[rev-vdW-DF2] the reaction SiH3SiH2SiH2* → SiH2SiH2* + SiH3* on Sc/Si-terminated ScSi(010) (axes c < a < b) (remark: this method missed its lab check; an adsorbate has partly split): energy barrier for the surface reaction from the adsorbed initial state = 0.42 eV
[rev-vdW-DF2] reaction Ir(Cp)* → Ir* + (Cp)* on Ir(100) (remark: this method missed its lab check; DFT didn't follow the whole path): energy barrier for the surface reaction from the adsorbed initial state = 1.41 eV
[optB88-vdW//rev-vdW-DF2] reaction Ni(iPr-dad)2* → Ni(CH3CH(CH3)NCHCHNC(CH3)CH3)(iPr-dad)* + H* on Ni/Si-terminated NiSi(111) precovered with 3.9 Cl per nm², 1.54 nm² cell, iPr-dad: 1,4-diisopropyl-1,4-diazabutadiene (remark: the same calculation in rev-vdW-DF2 missed its lab check on clean surfaces' barriers; includes a transfer of charge that depends on the cell, and is probably overstated; the layer rearranges into a higher form than its reference, and a lower one may exist; the search may have missed a lower arrangement of the layer): energy barrier for the surface reaction from the adsorbed initial state = 0.63 eV
[r2SCAN+rVV10//rev-vdW-DF2] surface reaction W(CH₃)(CH)_ads → W(CH)_ads + CH₃_ads over W(110) (remark: the same calculation in rev-vdW-DF2 missed its lab check): energy barrier for the surface reaction from the adsorbed initial state = 0.68 eV
[rev-vdW-DF2] transfer of one hydrogen atom from Co(CH₂CHCH₂)(CO)₃* to the surface, leaving Co(CH₂CHCH)(CO)₃*, on Co/Si-terminated CoSi(100) at an initial coverage of 20.5 Co* per nm², surface cell area 1.56 nm² (remark: this method missed its lab check on clean surfaces' barriers; an adsorbed state may be short-lived; it may split as it lands; DFT didn't follow the whole path): energy barrier for the surface reaction from the adsorbed initial state = 0.90 eV
[r2SCAN+rVV10//rev-vdW-DF2] HI(ads) → H(ads) + I(ads) over Ru(0001) at 2.9 nm⁻² PF₃ precoverage, surface cell area 1.02 nm² (remark: the same calculation in rev-vdW-DF2 missed its lab check on clean surfaces' barriers; the saddle is mainly another motion than the bond's breaking): energy barrier for the surface reaction from the adsorbed initial state = 0.03 eV, reverse barrier height, Eb,rev, from products at infinite separation on the surface = 2.32 eV
[optB88-vdW//rev-vdW-DF2] elementary step HCN* → CH* + N* on Si-terminated WSi₂(112) (tetragonal phase) at an initial N* coverage of 12.1 nm⁻², surface cell area 1.24 nm² (remark: the same calculation in rev-vdW-DF2 missed its lab check on clean surfaces' barriers; the surface itself rearranges; the layer rearranges into a lower form than its reference; the layer has a lower arrangement that the search missed; the barrier may be too high, as the path starts above the reactants' lowest state; the saddle has no imaginary mode on a rigid slab; counts from the reactant's rearranged layer; the top may be too high, as its layer is in a higher form than the reactant's; may include a further rebuilding of the surface; a lower path, on which other bonds change too, may exist; the barrier may be too low, as DFT didn't follow the whole path): energy barrier for the surface reaction from the adsorbed initial state = 1.80 eV
[optB88-vdW//rev-vdW-DF2] reaction O2* → 2 O* on Al/Cu-terminated η2-CuAl(001) (axes b < c < a) (remark: the same calculation in rev-vdW-DF2 missed its lab check; the saddle has no imaginary mode on a rigid slab; it probably has a faster way to split; the saddle is mainly another motion than the bond's breaking): energy barrier for the surface reaction from the adsorbed initial state = 0.03 eV, TS energy vs. gas-phase reactant = -3.64 eV
[r2SCAN+rVV10//rev-vdW-DF2] the reaction SiH3Cl* → SiH2Cl* + H* on Si-terminated Mo3Si(110) precovered with 3.0 CO per nm², 1.35 nm² cell (remark: the same calculation in rev-vdW-DF2 missed its lab check on clean surfaces' barriers): energy barrier for the surface reaction from the adsorbed initial state = 0.22 eV, reverse barrier height, Eb,rev, from products at infinite separation on the surface = 0.00 eV, TS energy vs. gas-phase reactant = -1.42 eV, transition-state destabilization relative to the clean surface, both energies referenced to the gas (positive = less stable) = 0.06 eV
[rev-vdW-DF2] CHCHCHCHCHC(ads) → CCHCHCHCHC(ads) + H(ads) on RuAl(110) with mixed Al/Ru termination (remark: this method missed its lab check): energy barrier for the surface reaction from the adsorbed initial state = 0.43 eV
[RPBE//rev-vdW-DF2] reaction Al(CH3CH(CH2)CH3)(iPr-amd)* → Al(CH3CH(CH2)CH3)* + iPr-amd* on Al-terminated NiAl(100), iPr-amd: N,N'-diisopropylacetamidinate (remark: DFT didn't follow the whole path): energy barrier for the surface reaction from the adsorbed initial state = 0.79 eV
[RPBE//rev-vdW-DF2] ring-opening reaction of cyclo[CCCHCHCH]* to adsorbed CCHCHCHC over Rh(100): energy barrier for the surface reaction from the adsorbed initial state = 0.69 eV
[rev-vdW-DF2] dissociation of adsorbed MoO₂Br₂ into adsorbed MoO₂Br and Br on H-covered, Si-terminated tetragonal MoSi₂(112) (7.3 H nm⁻²), surface cell area 1.24 nm² (remark: this method missed its lab check on clean surfaces' barriers; the surface itself rearranges; the layer rearranges into a higher form than its reference, and a lower one may exist; the saddle has no imaginary mode on a rigid slab): energy barrier for the surface reaction from the adsorbed initial state = 0.85 eV
[RPBE//rev-vdW-DF2] N₂O* → N₂* + O* on Mo(110) precovered with 2.7 CH₂CHCH₂/nm², surface cell area 1.12 nm² (remark: an adsorbed state may be short-lived; it may split as it lands): energy barrier for the surface reaction from the adsorbed initial state = 0.00 eV
[rev-vdW-DF2] H₂O* ⟶ OH* + H* on a 7.6 nm⁻² O-precovered, Si-terminated PtSi(011) surface (b < a < c), surface cell area 1.58 nm² (remark: this method missed its lab check on clean surfaces' barriers; the surface itself rearranges; the layer rearranges into a lower form than its reference; the layer has a lower arrangement that the search missed; counts from the reactant's rearranged layer; may include a further rebuilding of the surface): energy barrier for the surface reaction from the adsorbed initial state = 0.64 eV
[r2SCAN+rVV10//rev-vdW-DF2] reaction Al(CH3CH(CH2)CH3)* → Al* + CH3CH(CH2)CH3* on Al/Cu-terminated θ-CuAl2(101) (remark: the same calculation in rev-vdW-DF2 missed its lab check): energy barrier for the surface reaction from the adsorbed initial state = 0.80 eV